Relaxed structures from a DFT study of a Ga vacancy near the interface of pseudomorphic Al0.5Ga0.5N on GaN(0001)

They can include metastable forms and reference structures, such as a clean host or a free molecule. Learned potentials proposed many of the starting structures, and made any amorphous part.

A periodic cell (Al40Ga119N160, charge +2, net moment 1 μB), relaxed in r2SCAN:
319
Lattice="12.7344 0 0 0 11.0283 0 0 0 25.6158" pbc="T T T"
N 0.001 1.839 0.732
N 3.181 1.837 0.687
N 6.368 1.838 0.727
N 9.549 1.837 0.688
N 1.589 4.594 0.688
N 4.776 4.596 0.734
N 7.957 4.594 0.688
N 11.144 4.596 0.733
N 3.184 7.353 0.732
N 6.365 7.35 0.688
N 9.552 7.353 0.732
N 12.732 7.351 0.686
N 1.592 10.11 0.731
N 4.773 10.107 0.687
N 7.96 10.109 0.733
N 11.14 10.108 0.686
Ga 4.77 0.915 1.341
Ga 11.138 0.915 1.342
Ga 3.177 3.673 1.343
Ga 9.546 3.673 1.343
Ga 1.586 6.43 1.342
Ga 7.954 6.43 1.343
Ga 6.361 9.186 1.343
Ga 12.729 9.186 1.341
Ga 1.596 0.921 1.354
Ga 7.964 0.922 1.353
Ga 0.005 3.679 1.355
Ga 6.373 3.678 1.353
Ga 4.78 6.437 1.355
Ga 11.149 6.436 1.354
Ga 3.188 9.193 1.354
Ga 9.558 9.193 1.355
N 1.591 0.92 3.307
N 4.771 0.918 3.299
N 7.958 0.92 3.306
N 11.138 0.918 3.3
N -0.001 3.677 3.308
N 3.179 3.675 3.3
N 6.367 3.677 3.306
N 9.546 3.675 3.3
N 1.587 6.432 3.3
N 4.775 6.434 3.308
N 7.955 6.432 3.301
N 11.142 6.434 3.307
N 3.183 9.191 3.307
N 6.363 9.189 3.3
N 9.55 9.191 3.307
N 12.73 9.189 3.299
Ga 3.18 1.839 3.941
Ga 6.362 1.838 3.938
Ga 9.547 1.839 3.941
Ga 12.729 1.838 3.938
Ga 1.588 4.596 3.941
Ga 4.77 4.595 3.938
Ga 7.955 4.596 3.941
Ga 11.137 4.595 3.938
Ga 3.178 7.352 3.938
Ga 6.364 7.353 3.942
Ga 9.546 7.352 3.938
Ga 12.731 7.353 3.941
Ga 1.586 10.109 3.937
Ga 4.772 10.11 3.941
Ga 7.954 10.109 3.938
Ga 11.139 10.11 3.941
N 3.183 1.838 5.894
N 6.366 1.838 5.892
N 9.55 1.838 5.894
N 12.733 1.837 5.891
N 1.591 4.595 5.894
N 4.774 4.594 5.892
N 7.958 4.595 5.894
N 11.141 4.595 5.892
N -0.001 7.352 5.893
N 3.182 7.352 5.892
N 6.366 7.352 5.894
N 9.549 7.352 5.892
N 1.59 10.109 5.891
N 4.774 10.11 5.894
N 7.957 10.109 5.892
N 11.142 10.109 5.894
Ga 1.592 0.918 6.531
Ga 4.777 0.919 6.532
Ga 7.959 0.918 6.532
Ga 11.144 0.919 6.531
Ga 0.001 3.675 6.53
Ga 3.185 3.676 6.532
Ga 6.367 3.675 6.532
Ga 9.552 3.676 6.532
Ga 1.593 6.433 6.531
Ga 4.776 6.432 6.531
Ga 7.96 6.433 6.531
Ga 11.143 6.433 6.531
Ga 0.001 9.19 6.531
Ga 3.184 9.19 6.531
Ga 6.368 9.19 6.531
Ga 9.551 9.19 6.531
N 1.589 0.919 8.484
N 4.774 0.919 8.483
N 7.956 0.919 8.485
N 11.14 0.919 8.482
N 3.182 3.676 8.482
N 6.364 3.676 8.485
N 9.549 3.676 8.483
N 12.732 3.676 8.483
N 1.589 6.434 8.481
N 4.772 6.433 8.484
N 7.957 6.433 8.482
N 11.14 6.433 8.483
N 3.181 9.19 8.484
N 6.365 9.191 8.482
N 9.548 9.19 8.484
N 12.732 9.19 8.481
Ga 3.181 1.839 9.12
Ga 6.362 1.838 9.123
Ga 9.548 1.838 9.12
Ga 12.73 1.838 9.121
Ga 1.589 4.596 9.119
Ga 4.771 4.595 9.123
Ga 7.956 4.596 9.12
Ga 11.138 4.595 9.121
Ga 3.178 7.352 9.122
Ga 6.365 7.353 9.118
Ga 9.547 7.352 9.121
Ga 12.732 7.353 9.12
Ga 1.587 10.109 9.122
Ga 4.772 10.11 9.12
Ga 7.955 10.109 9.123
Ga 11.141 10.11 9.119
N 3.184 1.838 11.072
N 6.363 1.837 11.079
N 9.551 1.838 11.072
N 12.73 1.837 11.075
N 1.591 4.597 11.069
N 4.771 4.594 11.078
N 7.958 4.596 11.072
N 11.139 4.595 11.074
N 0 7.354 11.07
N 3.178 7.351 11.075
N 6.367 7.353 11.068
N 9.547 7.35 11.075
N 1.587 10.108 11.075
N 4.775 10.111 11.072
N 7.955 10.108 11.078
N 11.144 10.11 11.069
Ga 1.591 0.919 11.704
Ga 4.772 0.918 11.715
Ga 7.96 0.919 11.705
Ga 11.141 0.917 11.713
Ga 0 3.677 11.705
Ga 3.178 3.676 11.712
Ga 6.367 3.677 11.705
Ga 9.55 3.676 11.711
Ga 1.588 6.432 11.716
Ga 4.775 6.436 11.702
Ga 7.956 6.434 11.713
Ga 11.143 6.434 11.705
Ga 3.182 9.19 11.704
Ga 6.363 9.187 11.712
Ga 9.553 9.19 11.703
Ga 12.731 9.189 11.716
N 1.621 0.937 13.655
N 4.744 0.902 13.686
N 7.989 0.937 13.663
N 11.112 0.9 13.677
N 0.03 3.695 13.656
N 3.147 3.659 13.675
N 6.397 3.694 13.663
N 9.521 3.66 13.674
N 1.559 6.416 13.68
N 7.927 6.418 13.677
N 4.805 6.454 13.654
N 11.174 6.452 13.657
N 3.212 9.208 13.655
N 6.334 9.169 13.676
N 9.584 9.208 13.654
N 12.702 9.173 13.681
Al 9.557 1.842 14.249
Al 7.965 4.599 14.249
Ga 0 1.84 14.27
Al 3.178 1.841 14.253
Ga 6.366 1.838 14.263
Al 1.588 4.597 14.26
Ga 4.767 4.6 14.26
Ga 11.144 4.598 14.272
Al 6.366 7.35 14.259
Al -0.001 7.354 14.261
Ga 3.181 7.353 14.271
Ga 9.553 7.353 14.271
Ga 1.591 10.11 14.273
Al 4.774 10.104 14.254
Ga 7.959 10.101 14.26
Al 11.143 10.11 14.26
N 3.147 1.824 16.149
N 9.523 1.825 16.144
N 7.934 4.579 16.144
N 4.744 10.084 16.15
N 0.029 1.857 16.231
N 1.556 4.577 16.157
N 4.795 4.614 16.218
N 11.171 4.614 16.233
N 6.333 7.328 16.159
N 12.7 7.335 16.158
N 3.211 7.369 16.232
N 9.581 7.37 16.231
N 1.621 10.128 16.234
N 7.985 10.117 16.218
N 11.108 10.093 16.158
N 6.395 1.855 16.259
Al 7.971 0.914 16.744
Al 6.369 3.69 16.744
Al 1.593 0.922 16.79
Ga 4.764 0.913 16.767
Ga 11.136 0.917 16.793
Al 0.003 3.68 16.793
Ga 3.171 3.673 16.792
Ga 9.545 3.673 16.793
Ga 1.581 6.43 16.797
Al 4.775 6.435 16.79
Ga 7.955 6.429 16.794
Al 11.148 6.437 16.793
Al 3.185 9.191 16.791
Ga 6.358 9.181 16.792
Al 9.555 9.192 16.79
Ga 12.725 9.187 16.8
N 8.207 0.812 18.621
N 6.399 3.946 18.621
N 4.516 0.769 18.69
N 1.611 0.938 18.69
N 0.033 3.698 18.692
N 4.801 6.457 18.692
N 11.18 6.455 18.692
N 3.206 9.197 18.691
N 9.589 9.206 18.69
N 11.121 0.902 18.76
N 3.139 3.663 18.762
N 9.525 3.662 18.763
N 1.553 6.415 18.761
N 7.937 6.425 18.761
N 6.334 9.158 18.762
N 12.699 9.173 18.763
Ga 0.004 1.851 19.337
Al 1.574 4.601 19.334
Ga 11.161 4.609 19.335
Ga 3.174 7.347 19.337
Al 6.363 7.335 19.334
Ga 9.571 7.357 19.336
Al 12.728 7.354 19.332
Ga 1.591 10.112 19.334
Al 11.14 10.109 19.332
Al 3.121 1.868 19.355
Al 9.597 1.866 19.357
Ga 4.735 4.612 19.355
Al 8.008 4.622 19.357
Al 4.767 10.038 19.354
Ga 7.956 10.065 19.355
N 3.138 1.824 21.234
N 9.521 1.823 21.234
N 1.554 4.575 21.227
N 7.93 4.578 21.234
N 6.33 7.329 21.227
N 12.697 7.332 21.226
N 4.739 10.076 21.233
N 11.105 10.09 21.226
N 0.029 1.858 21.297
N 4.796 4.619 21.302
N 11.173 4.613 21.298
N 3.209 7.369 21.297
N 9.584 7.369 21.297
N 1.621 10.129 21.297
N 7.99 10.115 21.302
N 6.391 1.852 21.522
Al 1.585 0.918 21.874
Ga 4.725 0.89 21.868
Al 8.007 0.893 21.878
Ga 11.143 0.909 21.874
Al 0.003 3.68 21.872
Ga 3.165 3.676 21.882
Al 6.368 3.731 21.879
Ga 9.547 3.674 21.883
Ga 1.576 6.428 21.87
Al 4.773 6.445 21.873
Ga 7.953 6.439 21.874
Al 11.149 6.435 21.871
Al 3.176 9.186 21.874
Ga 6.358 9.177 21.881
Al 9.564 9.185 21.873
Ga 12.724 9.183 21.867
N 1.624 0.94 23.766
N 4.733 0.895 23.83
N 7.999 0.935 23.77
N 11.108 0.899 23.829
N 0.034 3.697 23.765
N 3.146 3.657 23.833
N 6.401 3.704 23.771
N 9.517 3.657 23.834
N 1.555 6.413 23.828
N 7.924 6.414 23.829
N 4.809 6.455 23.766
N 11.177 6.454 23.765
N 3.216 9.209 23.765
N 6.331 9.168 23.833
N 9.586 9.21 23.765
N 12.698 9.171 23.826
Ga 0.003 1.842 24.397
Al 3.173 1.838 24.407
Ga 6.369 1.84 24.392
Al 9.553 1.839 24.408
Al 1.584 4.595 24.406
Ga 4.772 4.602 24.401
Al 7.961 4.597 24.408
Ga 11.149 4.6 24.398
Al 6.362 7.348 24.407
Ga 3.184 7.354 24.396
Ga 9.557 7.354 24.397
Al 12.73 7.351 24.402
Ga 1.593 10.111 24.395
Al 4.769 10.101 24.406
Ga 7.964 10.103 24.401
Al 11.14 10.107 24.404

A periodic cell (Al40Ga119N160, charge -1, net moment 2 μB), relaxed in r2SCAN:
319
Lattice="12.7344 0 0 0 11.0283 0 0 0 25.6158" pbc="T T T"
N 0 1.84 0.731
N 3.18 1.837 0.677
N 6.368 1.84 0.713
N 9.549 1.838 0.684
N 1.588 4.595 0.684
N 4.776 4.597 0.725
N 7.957 4.596 0.681
N 11.144 4.598 0.732
N 3.184 7.353 0.729
N 6.364 7.351 0.683
N 9.552 7.354 0.731
N 12.731 7.353 0.685
N 1.591 10.111 0.729
N 4.771 10.108 0.678
N 7.959 10.11 0.728
N 11.139 10.109 0.685
Ga 1.597 0.923 1.345
Ga 4.771 0.918 1.325
Ga 7.96 0.924 1.341
Ga 11.136 0.917 1.336
Ga 0.004 3.68 1.349
Ga 3.178 3.672 1.331
Ga 6.37 3.677 1.339
Ga 9.544 3.675 1.335
Ga 1.586 6.431 1.335
Ga 4.779 6.436 1.345
Ga 7.952 6.431 1.334
Ga 11.147 6.438 1.349
Ga 3.188 9.194 1.344
Ga 6.359 9.188 1.332
Ga 9.554 9.195 1.348
Ga 12.728 9.188 1.336
N 1.592 0.92 3.303
N 4.772 0.918 3.29
N 7.959 0.921 3.3
N 11.139 0.918 3.297
N 0 3.678 3.306
N 3.18 3.675 3.294
N 6.368 3.677 3.299
N 9.547 3.676 3.296
N 1.588 6.432 3.297
N 4.776 6.434 3.303
N 7.955 6.433 3.296
N 11.143 6.435 3.306
N 3.184 9.192 3.302
N 6.363 9.19 3.294
N 9.551 9.192 3.305
N 12.731 9.19 3.298
Ga 3.184 1.839 3.931
Ga 6.364 1.838 3.928
Ga 9.549 1.839 3.933
Ga 12.733 1.838 3.931
Ga 1.592 4.596 3.934
Ga 4.774 4.594 3.928
Ga 7.957 4.595 3.933
Ga 11.14 4.595 3.932
Ga 0 7.353 3.936
Ga 3.182 7.352 3.93
Ga 6.366 7.353 3.933
Ga 9.548 7.352 3.931
Ga 1.59 10.109 3.93
Ga 4.775 10.111 3.931
Ga 7.956 10.11 3.929
Ga 11.142 10.11 3.936
N 3.183 1.838 5.889
N 6.365 1.838 5.886
N 9.549 1.838 5.89
N 12.733 1.838 5.889
N 1.591 4.595 5.891
N 4.774 4.594 5.887
N 7.957 4.595 5.89
N 11.141 4.595 5.89
N -0.001 7.352 5.892
N 3.182 7.352 5.888
N 6.366 7.352 5.89
N 9.549 7.352 5.89
N 1.59 10.109 5.889
N 4.774 10.109 5.889
N 7.957 10.109 5.888
N 11.141 10.109 5.892
Ga 1.59 0.918 6.525
Ga 4.774 0.919 6.524
Ga 7.956 0.918 6.524
Ga 11.141 0.919 6.526
Ga 3.183 3.676 6.524
Ga 6.365 3.675 6.524
Ga 9.549 3.676 6.525
Ga 12.733 3.676 6.525
Ga 1.591 6.433 6.526
Ga 4.773 6.432 6.524
Ga 7.957 6.433 6.525
Ga 11.14 6.433 6.526
Ga -0.001 9.19 6.526
Ga 3.182 9.19 6.525
Ga 6.366 9.191 6.524
Ga 9.548 9.19 6.526
N 1.59 0.918 8.481
N 4.774 0.918 8.478
N 7.957 0.918 8.481
N 11.141 0.918 8.48
N 3.182 3.675 8.478
N 6.365 3.675 8.48
N 9.549 3.675 8.48
N 12.732 3.675 8.482
N 1.59 6.433 8.48
N 4.773 6.432 8.48
N 7.957 6.433 8.479
N 11.141 6.433 8.482
N 3.181 9.189 8.481
N 6.365 9.19 8.479
N 9.548 9.19 8.482
N 12.733 9.19 8.48
Ga 3.183 1.838 9.117
Ga 6.364 1.836 9.119
Ga 9.549 1.838 9.118
Ga 12.732 1.837 9.12
Ga 1.592 4.595 9.118
Ga 4.773 4.593 9.12
Ga 7.957 4.595 9.117
Ga 11.14 4.594 9.12
Ga 0 7.352 9.119
Ga 3.181 7.351 9.121
Ga 6.366 7.352 9.117
Ga 9.547 7.351 9.12
Ga 1.589 10.108 9.121
Ga 4.774 10.109 9.117
Ga 7.955 10.108 9.121
Ga 11.142 10.109 9.118
N 3.184 1.838 11.067
N 6.362 1.835 11.072
N 9.55 1.838 11.069
N 12.731 1.836 11.075
N 1.592 4.595 11.069
N 4.771 4.592 11.073
N 7.959 4.595 11.068
N 11.139 4.593 11.074
N 3.18 7.349 11.075
N 9.546 7.35 11.075
N 0.001 7.353 11.071
N 6.367 7.351 11.067
N 1.588 10.107 11.075
N 4.775 10.109 11.068
N 7.954 10.107 11.075
N 11.143 10.109 11.07
Ga 1.593 0.919 11.71
Ga 4.772 0.916 11.722
Ga 7.956 0.919 11.711
Ga 11.139 0.917 11.719
Ga 0 3.676 11.709
Ga 3.181 3.673 11.72
Ga 6.366 3.674 11.71
Ga 9.547 3.675 11.717
Ga 1.589 6.431 11.721
Ga 4.775 6.431 11.71
Ga 7.954 6.431 11.72
Ga 11.142 6.433 11.71
Ga 3.184 9.19 11.711
Ga 6.362 9.186 11.72
Ga 9.55 9.19 11.709
Ga 12.731 9.189 11.722
N 1.623 0.936 13.657
N 4.742 0.898 13.677
N 7.986 0.937 13.658
N 11.111 0.9 13.679
N 0.031 3.694 13.657
N 3.151 3.656 13.677
N 6.397 3.691 13.654
N 9.52 3.659 13.675
N 1.559 6.414 13.682
N 4.806 6.449 13.656
N 7.926 6.414 13.679
N 11.173 6.452 13.659
N 3.213 9.207 13.657
N 6.333 9.167 13.678
N 9.582 9.207 13.657
N 12.702 9.172 13.684
Ga 0.002 1.838 14.284
Al 3.186 1.836 14.277
Ga 6.359 1.839 14.298
Al 9.549 1.84 14.263
Al 1.593 4.593 14.271
Ga 4.777 4.591 14.289
Al 7.956 4.591 14.27
Ga 11.143 4.595 14.283
Al 6.364 7.348 14.274
Al 0 7.352 14.271
Ga 3.187 7.351 14.286
Ga 9.549 7.352 14.285
Ga 1.595 10.11 14.287
Al 4.774 10.11 14.277
Ga 7.955 10.107 14.278
Al 11.14 10.11 14.271
N 3.148 1.82 16.156
N 9.518 1.825 16.15
N 0.027 1.856 16.236
N 6.391 1.853 16.243
N 1.556 4.576 16.161
N 4.801 4.605 16.231
N 7.933 4.573 16.152
N 11.173 4.615 16.237
N 6.334 7.323 16.165
N 12.701 7.336 16.162
N 3.212 7.364 16.236
N 9.579 7.371 16.237
N 1.622 10.127 16.241
N 4.743 10.081 16.156
N 7.982 10.121 16.226
N 11.106 10.094 16.163
Al 1.604 0.927 16.813
Al 7.948 0.928 16.782
Ga 11.129 0.921 16.811
Al 0.005 3.68 16.805
Ga 3.18 3.662 16.816
Ga 9.537 3.675 16.811
Ga 1.585 6.426 16.812
Al 4.779 6.421 16.817
Ga 7.948 6.417 16.821
Al 11.146 6.44 16.805
Al 3.194 9.191 16.815
Ga 6.348 9.181 16.811
Al 9.547 9.197 16.806
Ga 12.726 9.19 16.813
Ga 4.774 0.914 16.891
Al 6.376 3.668 16.856
N 8.187 0.832 18.64
N 1.591 0.945 18.703
N 0.031 3.701 18.699
N 6.426 3.86 18.674
N 4.793 6.455 18.706
N 11.181 6.462 18.698
N 3.192 9.169 18.705
N 9.586 9.216 18.7
N 4.585 0.795 18.751
N 11.113 0.911 18.77
N 3.143 3.655 18.771
N 9.532 3.675 18.771
N 1.546 6.405 18.77
N 7.95 6.442 18.777
N 6.324 9.155 18.769
N 12.694 9.176 18.771
Al 3.193 1.819 19.328
Ga 0.006 1.85 19.339
Al 1.591 4.586 19.335
Ga 4.808 4.56 19.329
Al 7.949 4.6 19.338
Ga 11.155 4.611 19.337
Ga 3.182 7.339 19.338
Al 6.356 7.335 19.332
Ga 9.563 7.366 19.338
Al 12.731 7.354 19.335
Ga 1.605 10.12 19.329
Al 4.749 10.108 19.328
Ga 7.934 10.092 19.348
Al 11.132 10.117 19.335
Al 9.567 1.873 19.355
N 3.13 1.822 21.234
N 9.524 1.828 21.239
N 1.552 4.575 21.233
N 7.938 4.591 21.24
N 6.33 7.328 21.233
N 12.697 7.335 21.232
N 4.731 10.067 21.235
N 11.104 10.095 21.232
N 0.025 1.862 21.306
N 4.795 4.62 21.305
N 11.176 4.619 21.304
N 3.205 7.364 21.308
N 9.589 7.376 21.305
N 1.618 10.129 21.301
N 7.989 10.116 21.305
N 6.399 1.854 21.501
Ga 4.746 0.901 21.81
Al 6.37 3.711 21.836
Al 1.591 0.924 21.864
Al 7.988 0.905 21.856
Ga 11.138 0.918 21.869
Al 0.004 3.682 21.869
Ga 3.175 3.67 21.859
Ga 9.541 3.682 21.871
Ga 1.58 6.425 21.866
Al 4.773 6.435 21.861
Ga 7.953 6.437 21.864
Al 11.148 6.439 21.869
Al 3.18 9.187 21.864
Ga 6.348 9.181 21.864
Al 9.557 9.192 21.868
Ga 12.725 9.189 21.861
N 1.622 0.94 23.765
N 4.733 0.895 23.813
N 8.005 0.935 23.764
N 11.109 0.9 23.831
N 0.034 3.699 23.768
N 3.146 3.658 23.828
N 6.403 3.709 23.757
N 9.518 3.659 23.833
N 1.553 6.413 23.831
N 7.926 6.419 23.83
N 4.809 6.457 23.764
N 11.178 6.456 23.767
N 3.213 9.209 23.765
N 6.331 9.17 23.829
N 9.587 9.213 23.766
N 12.697 9.171 23.827
Ga 0.005 1.842 24.391
Al 3.181 1.836 24.387
Ga 6.366 1.842 24.359
Al 9.55 1.839 24.399
Al 1.589 4.594 24.398
Ga 4.778 4.599 24.381
Al 7.956 4.597 24.394
Ga 11.148 4.6 24.392
Ga 3.186 7.355 24.387
Al 6.362 7.351 24.397
Ga 9.555 7.357 24.391
Al 12.731 7.352 24.399
Ga 1.594 10.113 24.387
Al 4.769 10.11 24.388
Ga 7.961 10.11 24.388
Al 11.139 10.109 24.399

A periodic cell (Al40Ga119N160, net moment 3 μB), relaxed in r2SCAN:
319
Lattice="12.7344 0 0 0 11.0283 0 0 0 25.6158" pbc="T T T"
N 0.001 1.84 0.732
N 3.181 1.837 0.683
N 6.368 1.839 0.718
N 9.549 1.837 0.685
N 1.589 4.595 0.687
N 4.776 4.596 0.73
N 7.957 4.595 0.685
N 11.144 4.597 0.733
N 3.184 7.353 0.731
N 6.364 7.351 0.686
N 9.552 7.353 0.732
N 12.732 7.352 0.686
N 1.593 10.11 0.731
N 4.773 10.108 0.683
N 7.96 10.11 0.73
N 11.14 10.108 0.686
Ga 4.771 0.917 1.335
Ga 7.961 0.923 1.348
Ga 11.136 0.916 1.341
Ga 3.177 3.673 1.34
Ga 6.372 3.677 1.348
Ga 9.545 3.673 1.341
Ga 1.585 6.431 1.342
Ga 7.953 6.43 1.341
Ga 6.361 9.188 1.34
Ga 12.728 9.187 1.342
Ga 1.597 0.922 1.353
Ga 0.005 3.679 1.355
Ga 4.78 6.436 1.354
Ga 11.147 6.437 1.355
Ga 3.188 9.194 1.353
Ga 9.555 9.194 1.354
N 1.593 0.92 3.307
N 4.773 0.918 3.296
N 7.959 0.92 3.304
N 11.139 0.918 3.3
N 0.001 3.677 3.308
N 3.18 3.675 3.299
N 6.368 3.676 3.304
N 9.548 3.675 3.299
N 1.589 6.432 3.3
N 4.776 6.434 3.307
N 7.956 6.432 3.3
N 11.143 6.434 3.308
N 3.184 9.191 3.307
N 6.364 9.189 3.298
N 9.551 9.191 3.307
N 12.731 9.189 3.3
Ga 3.184 1.838 3.937
Ga 6.365 1.837 3.933
Ga 9.55 1.838 3.937
Ga 12.732 1.837 3.935
Ga 1.592 4.595 3.939
Ga 4.774 4.594 3.933
Ga 7.958 4.595 3.937
Ga 11.14 4.594 3.935
Ga 0 7.353 3.939
Ga 3.182 7.352 3.935
Ga 6.367 7.353 3.938
Ga 9.549 7.352 3.935
Ga 1.59 10.109 3.935
Ga 4.775 10.11 3.937
Ga 7.957 10.109 3.933
Ga 11.142 10.11 3.939
N 3.183 1.838 5.893
N 6.365 1.837 5.891
N 9.549 1.838 5.894
N 12.732 1.837 5.893
N 1.591 4.595 5.894
N 4.774 4.594 5.891
N 7.957 4.595 5.893
N 11.14 4.595 5.893
N -0.001 7.352 5.895
N 3.182 7.352 5.892
N 6.366 7.352 5.894
N 9.549 7.352 5.892
N 1.59 10.109 5.892
N 4.774 10.109 5.893
N 7.957 10.109 5.891
N 11.141 10.109 5.894
Ga 1.59 0.918 6.527
Ga 4.774 0.919 6.526
Ga 7.957 0.918 6.526
Ga 11.141 0.919 6.527
Ga 3.182 3.676 6.527
Ga 6.365 3.675 6.526
Ga 9.549 3.676 6.527
Ga 12.732 3.675 6.527
Ga 1.59 6.433 6.527
Ga 4.773 6.432 6.526
Ga 7.957 6.433 6.526
Ga 11.14 6.433 6.527
Ga 3.182 9.19 6.527
Ga 6.366 9.19 6.526
Ga 9.548 9.19 6.527
Ga 12.733 9.19 6.527
N 1.589 0.918 8.485
N 4.773 0.918 8.482
N 7.956 0.918 8.484
N 11.14 0.918 8.482
N 3.181 3.675 8.482
N 6.364 3.675 8.484
N 9.549 3.675 8.482
N 12.732 3.675 8.484
N 1.589 6.433 8.483
N 4.773 6.432 8.484
N 7.957 6.432 8.482
N 11.14 6.433 8.485
N 3.181 9.189 8.485
N 6.365 9.19 8.482
N 9.548 9.189 8.485
N 12.732 9.19 8.483
Ga 3.182 1.838 9.115
Ga 6.364 1.837 9.118
Ga 9.55 1.838 9.116
Ga 12.731 1.837 9.118
Ga 1.59 4.595 9.116
Ga 4.772 4.594 9.118
Ga 7.958 4.595 9.115
Ga 11.139 4.594 9.118
Ga -0.001 7.352 9.117
Ga 3.18 7.351 9.118
Ga 6.366 7.352 9.115
Ga 9.547 7.351 9.118
Ga 1.588 10.108 9.118
Ga 4.774 10.109 9.116
Ga 7.956 10.108 9.118
Ga 11.142 10.109 9.116
N 3.183 1.838 11.071
N 6.362 1.835 11.076
N 9.55 1.838 11.071
N 12.729 1.836 11.076
N 1.591 4.596 11.07
N 4.771 4.593 11.076
N 7.958 4.595 11.07
N 11.138 4.594 11.076
N 3.179 7.35 11.076
N 9.546 7.35 11.076
N 0 7.353 11.072
N 6.367 7.352 11.069
N 1.586 10.107 11.077
N 4.775 10.109 11.071
N 7.954 10.107 11.077
N 11.143 10.109 11.071
Ga 1.59 0.919 11.704
Ga 4.771 0.917 11.713
Ga 7.957 0.919 11.703
Ga 11.139 0.917 11.714
Ga 3.178 3.674 11.712
Ga 6.366 3.676 11.703
Ga 9.547 3.675 11.712
Ga 12.733 3.676 11.704
Ga 1.587 6.431 11.715
Ga 4.774 6.433 11.703
Ga 7.954 6.431 11.714
Ga 11.141 6.433 11.705
Ga 3.182 9.19 11.704
Ga 6.362 9.187 11.713
Ga 9.55 9.19 11.704
Ga 12.73 9.188 11.716
N 1.62 0.936 13.656
N 4.741 0.899 13.68
N 7.987 0.936 13.657
N 11.109 0.9 13.68
N 0.029 3.694 13.657
N 3.148 3.658 13.677
N 6.396 3.693 13.657
N 9.519 3.658 13.677
N 1.558 6.415 13.682
N 7.926 6.415 13.68
N 4.804 6.451 13.656
N 11.172 6.451 13.658
N 3.211 9.207 13.657
N 6.333 9.168 13.678
N 9.581 9.208 13.657
N 12.7 9.172 13.683
Al 3.18 1.838 14.259
Ga 6.365 1.837 14.271
Al 9.55 1.839 14.258
Ga 12.733 1.839 14.276
Al 1.589 4.595 14.262
Ga 4.771 4.595 14.27
Al 7.959 4.594 14.258
Ga 11.141 4.596 14.276
Al 6.365 7.349 14.264
Ga 3.183 7.352 14.276
Ga 9.55 7.352 14.276
Al 12.732 7.353 14.264
Ga 1.591 10.11 14.277
Al 4.774 10.105 14.26
Ga 7.957 10.106 14.271
Al 11.14 10.11 14.265
N 3.147 1.822 16.151
N 9.515 1.823 16.151
N 0.027 1.856 16.234
N 6.391 1.852 16.239
N 1.555 4.577 16.158
N 4.798 4.608 16.224
N 7.928 4.572 16.15
N 11.17 4.614 16.235
N 6.333 7.326 16.161
N 12.7 7.335 16.16
N 3.212 7.367 16.234
N 9.578 7.369 16.235
N 1.621 10.127 16.236
N 4.743 10.084 16.151
N 7.982 10.121 16.225
N 11.105 10.092 16.161
Al 1.596 0.923 16.799
Ga 4.772 0.916 16.797
Al 7.955 0.922 16.788
Ga 11.128 0.918 16.806
Al 0.002 3.679 16.799
Ga 3.172 3.67 16.8
Al 6.368 3.671 16.786
Ga 9.541 3.671 16.804
Ga 1.581 6.429 16.803
Al 4.778 6.429 16.801
Ga 7.951 6.422 16.806
Al 11.145 6.437 16.799
Al 3.188 9.192 16.799
Ga 6.356 9.181 16.802
Al 9.549 9.195 16.801
Ga 12.723 9.188 16.806
N 8.159 0.843 18.647
N 6.403 3.89 18.646
N 4.545 0.784 18.703
N 1.611 0.942 18.695
N 0.034 3.699 18.694
N 4.801 6.453 18.697
N 11.18 6.456 18.694
N 3.208 9.194 18.695
N 9.587 9.205 18.696
N 11.118 0.906 18.767
N 3.139 3.663 18.764
N 9.53 3.664 18.766
N 1.553 6.415 18.764
N 7.939 6.42 18.767
N 6.334 9.155 18.764
N 12.699 9.175 18.766
Ga 0.003 1.849 19.339
Al 1.579 4.598 19.336
Ga 11.156 4.606 19.338
Ga 3.182 7.347 19.339
Al 6.364 7.334 19.335
Ga 9.565 7.359 19.338
Al 12.728 7.354 19.335
Ga 1.598 10.115 19.335
Al 11.134 10.112 19.334
Al 3.146 1.859 19.351
Al 9.564 1.857 19.354
Ga 4.76 4.591 19.352
Al 7.985 4.599 19.355
Al 4.773 10.063 19.35
Ga 7.95 10.097 19.351
N 3.137 1.824 21.233
N 9.526 1.823 21.237
N 1.554 4.576 21.229
N 7.934 4.581 21.237
N 6.331 7.328 21.229
N 12.698 7.333 21.228
N 4.739 10.075 21.233
N 11.107 10.091 21.228
N 0.031 1.859 21.301
N 4.796 4.62 21.303
N 11.176 4.615 21.3
N 3.21 7.369 21.3
N 9.586 7.37 21.3
N 1.622 10.129 21.298
N 7.992 10.115 21.303
N 6.396 1.855 21.468
Ga 4.754 0.906 21.842
Al 1.591 0.921 21.872
Al 7.982 0.908 21.854
Ga 11.139 0.913 21.873
Al 0.004 3.68 21.872
Ga 3.171 3.674 21.877
Al 6.37 3.702 21.855
Ga 9.545 3.673 21.879
Ga 1.579 6.428 21.87
Al 4.776 6.44 21.872
Ga 7.953 6.434 21.872
Al 11.149 6.436 21.872
Al 3.182 9.19 21.872
Ga 6.359 9.181 21.875
Al 9.56 9.19 21.871
Ga 12.725 9.186 21.867
N 1.625 0.94 23.765
N 4.733 0.895 23.82
N 8.003 0.934 23.761
N 11.11 0.899 23.83
N 0.036 3.697 23.766
N 3.147 3.657 23.831
N 6.402 3.707 23.762
N 9.518 3.658 23.833
N 1.556 6.413 23.829
N 7.926 6.416 23.829
N 4.81 6.456 23.765
N 11.179 6.454 23.766
N 3.216 9.21 23.765
N 6.332 9.169 23.83
N 9.589 9.21 23.765
N 12.699 9.17 23.826
Ga 0.005 1.842 24.398
Al 3.179 1.836 24.401
Ga 6.371 1.841 24.374
Al 9.55 1.837 24.403
Al 1.587 4.594 24.406
Ga 4.779 4.6 24.395
Al 7.957 4.596 24.403
Ga 11.149 4.599 24.398
Al 6.364 7.35 24.405
Ga 3.187 7.355 24.397
Ga 9.557 7.356 24.397
Al 12.731 7.351 24.404
Ga 1.595 10.112 24.396
Al 4.771 10.107 24.4
Ga 7.965 10.11 24.395
Al 11.14 10.107 24.404
